DFT results

## hydroxylated m-HfO2(-111) surface (OH coverage: 2.3 nm⁻² terminal, 2.3 nm⁻² bridging), band of the bend of OH bonded to Ga and Hf (the lower in wavenumber of 2 such; one mode per cell) at the reacting site after the step O-H* + GaEt3 → O-GaEt2* + C2H6, A_cell = 1.3 nm²
rev-vdW-DF2 results
remark: such values missed their lab check in r2SCAN+rVV10; the product may have lower forms
harmonic normal-mode frequency: 576 cm-1

## α-cristobalite SiO2(101) with 4.9 single silanols per nm², band of the antisymmetric N-H stretch of NH2 bonded to Hf (one mode per cell) at the reacting site after the step O-HfI3* + NH3 → O-HfI2(NH2)* + HI (earlier: HfI4 binds at O-H and loses I as HI), 1.6 nm² cell
PBEsol results
remark: such values missed their lab check in r2SCAN+rVV10; another conformer than in r2SCAN+rVV10; the product may have lower forms
harmonic normal-mode frequency: 3476 cm-1

## hydroxylated (-111) surface of monoclinic ZrO2 with 4.5 bridging OH groups per nm², band of the bend of OH bonded to two Zr (the lower in wavenumber of 2 such; one mode per cell) at the reacting site before the step O-HfCl3* + H2O → O-HfCl2(OH)* + HCl (earlier: HfCl4 binds at O-H and loses Cl as HCl), A_cell = 1.3 nm²
PBEsol results
remark: such values missed their lab check in r2SCAN+rVV10
harmonic normal-mode frequency: 744 cm-1

## amorphous InGaZnO4 with 6.9 OH per nm², band of the twist of SiH2 bonded to two O (mixed with the torsion of OH bonded to Si; one mode per cell) at the reacting site after the step O-SiH2(NEt2)* + H2O → O-SiH2(OH)* + HNEt2 (earlier: SiH2(NEt2)2 binds at O-H and loses NEt2 as HNEt2), 1.2 nm² cell
PBEsol results
remark: such values missed their lab check in r2SCAN+rVV10; one small patch, and a learned potential made the glass; the product may have lower forms
harmonic normal-mode frequency: 697 cm-1

## bare molybdenum (110) substrate, band of the symmetric Mo-N stretch of N bonded to C and three Mo (mixed with the motion of the slab's own bonds; one mode per cell) at the reacting site after the step NMe2* → NMe* + CH3* (earlier: NMe2 is adsorbed alone), A_cell = 1.1 nm²
PBEsol results
remark: such values missed their lab check in r2SCAN+rVV10; the product may have lower forms
harmonic normal-mode frequency: 411 cm-1

## hydrogen-terminated silicon (100)-(2×1) with one hydrogen atom at each end of every dimer, band of the skeletal bend at CH bonded to two C (the lower in wavenumber of 2 such; one mode per cell) at the reacting site after the step Si-H* + CoCp2 → Si-C5H5* + CoH(C5H5), A_cell = 1.2 nm²
r2SCAN+rVV10 results
remark: the product may have lower forms
harmonic normal-mode frequency: 581 cm-1
harmonic wavenumber after deuteration (H → D): 500 cm-1

## β-Si3N4(0001) with 6.0 NH2 and 6.0 NH per nm², band of the bend of CH bonded to two C and Ru (mixed with the skeletal bend at CH bonded to two C and Ru; the 4th highest in wavenumber of 4 such; 6 modes per cell) at the reacting site after the step N-H* + Ru(EtCp)(dmpd) → N-Ru(EtCp)* + Hdmpd (dmpd = 2,4-dimethylpentadienyl), 1.5 nm² cell
r2SCAN+rVV10 results
remark: such values missed their lab check in r2SCAN+rVV10; the product may have lower forms
harmonic band position averaged over modes with intensities as weights: 861 cm-1
harmonic wavenumber after deuteration (H → D): 695 cm-1

## bare ruthenium (0001) substrate, band of the rock of CH2 bonded to C and Ru (mixed with the bend of CH bonded to two C, Pt and Ru; twist of CH2 bonded to C and Ru; the higher in wavenumber of 2 such; one mode per cell) at the reacting site after the step Pt(MeCp)Me3 → C9H15Pt* + H* (Pt(MeCp)Me3 dissociates at a C-H bond of the ring's methyl), A_cell = 1.0 nm²
PBEsol results
remark: such values missed their lab check in r2SCAN+rVV10; the product may have lower forms
harmonic normal-mode frequency: 649 cm-1

## hydroxylated α-Al2O3(0001) surface with 15.3 bridging OH groups per nm², gain peak (mostly the O-H stretch of hydrogen-bonded OH bonded to two Al and Hf) in the infrared difference spectrum (after less before, reacting groups only, field normal to the surface, 20 cm-1 line width) of the step O-H* + O-Hf(OH)3* → (O)2Hf(OH)2* + H2O (earlier: HfCl4 binds at O-H and loses Cl as HCl, then H2O replaces the grafted group's Cl with OH, releasing HCl (three times)), A_cell = 1.4 nm²
r2SCAN+rVV10 results
remark: such values missed their lab check in r2SCAN+rVV10; the product may have lower forms
harmonic normal-mode frequency: 3480 cm-1